First-principles data

Formula & Case & Method & Remark & Bond length Al-F [Å] & Shortest bond length Al-O [Å] & Longest bond length Al-O [Å] & Bond length Al-N (to the adsorbate) [Å] \\
\hline
amorphous Al$_2$O$_3$ surface at a coverage of 7.2 F atoms per nm² & surface Al atom (bonded to F and 4 O, and to N of the adsorbate; 1.7 Å below the adsorbate-free surface's top heavy atom) beside intact adsorbed N2H4, surface coverage 0.90 nm⁻² & r²SCAN+rVV10 & one small patch, and a learned potential made the glass; the surface is metastable, as it has a lower form & 1.84 & 1.84 & 2.10 & 2.02 \\